compound & space group & system & method & remark & result \\
\hline
α-Al2O3 & R-3c & Tc on Al's site, charge +2, spin 1, about C1 symmetry, nucleus: Tc with 6 O at 1.85 to 1.99 Å, part of the defect and with the most spin & HSE06 & not checked against measurements; the sign means little, as η is near 1 & ⁹⁹Tc quadrupole coupling χ = eQV_zz/h 41.6 MHz; quadrupole asymmetry parameter 0.90 \\
4H-silicon carbide & - & Tc-on-Si substitution, 4H polytype, charge +1, spin 1, on the quasi-cubic site of Si, about C3v symmetry, nucleus: Tc with 4 C at 1.97 to 1.99 Å, part of the defect and with the most spin & DD-PBE0 on HSE06 geometries & not checked against measurements & ⁹⁹Tc quadrupole coupling χ = eQV_zz/h -6.69 MHz \\